Simulation summary

With BEEF-vdW, we obtain for tetragonal Cu<sub>2</sub>La<sub>2</sub>Mg in P4/mbm, #127 an average DOS within approximately ±0.4 eV of the Fermi level of 0.950 states/eV per atom.
With r2SCAN, we obtain for Mo4Cr3 in I4/mmm an a of 3.031 Å, a unit-cell edge length c of 21.19 Å, a ρ<sub>calc</sub> of 9.210 g/cm³, an average nearest-neighbor distance ⟨d<sub>NN</sub>⟩ of 2.594 Å and a shortest interatomic distance of 2.562 Å.
Calculations on orthorhombic InAgSr<sub>3</sub>(001) in Cmcm, #63 (film thickness 8.5 Å) with r2SCAN yield a surface energy per unit area of 0.52 J/m^2.
Calculations on orthorhombic ordered Cd<sub>0.8</sub>Zn<sub>0.2</sub>S(100) in Imm2, #44 (film thickness 8.1 Å) with PBEsol yield a valence band maximum below the vacuum level of 6.01 eV.